First-principles data

We ran transition-state theory on r2SCAN+rVV10 on the reaction O-H* + Hf(MeCp)2Me(OMe) → O-Hf(MeCp)2(OMe)* + CH4 (Hf(MeCp)2Me(OMe) = methoxo(methyl)bis(methylcyclopentadienyl)hafnium) on a-Si2N2O with NH2, OH and NH surface densities of 1.7, 3.4 and 3.4 nm⁻² (cell footprint 1.18 nm², gas pressure set to 10 Pa) (remark: this method missed its lab check on sticking probabilities; its edge-sharing tetrahedra may be unusually reactive; one patch of a glass that a learned potential made; the slab has a lower form; with estimated vibrations) and found that its log₁₀ of the net reaction rate per surface site (s⁻¹) at 150 °C, side reactions ignored is -1.5, its log₁₀ of the net reaction rate per surface site (s⁻¹) at 250 °C, side reactions ignored is -2.1, its log₁₀ of the net reaction rate per surface site (s⁻¹) at 350 °C, side reactions ignored is -2.5 and its log₁₀ of the net reaction rate per surface site (s⁻¹) at 450 °C, side reactions ignored is -2.7.
We ran transition-state theory on rev-vdW-DF2//r2SCAN+rVV10 on the reaction [C8H17O3P]H* + MoCl5 → [C8H17O3P]MoCl4* + HCl at a full inhibitor layer of octylphosphonic acid (bound by OctPO3H2 → PC8H18O3* + ½ H2; 5.0 per nm²), less one molecule per cell, on pristine (100) surface of TiN (cell footprint 1.78 nm², gas pressure set to 10 Pa) (remark: not checked against measurements; an unconfirmed saddle; each molecule is taken to wait as the bound ion; the adsorbed precursor is ionized, so this holds only at about one per cell; the separated products may be too high; with estimated vibrations) and found that its log₁₀ of the net reaction rate per surface site (s⁻¹) at 250 °C, side reactions ignored is -8.0, its log₁₀ of the net reaction rate per surface site (s⁻¹) at 400 °C, side reactions ignored is -6.7 and its log₁₀ of the net reaction rate per surface site (s⁻¹) at 550 °C, side reactions ignored is -5.9.